Simulation summary

MnGeO4 (I4_1md), share: 35 by HSE06 with 35% exact exchange → band gap calculated using HSE06 with 35% Hartree–Fock exchange 3.05 eV
Cd3Mn2O5 (C2/m), share: 35 by HSE06 with 35% exact exchange → band gap calculated using HSE06 with 35% Hartree–Fock exchange 1.68 eV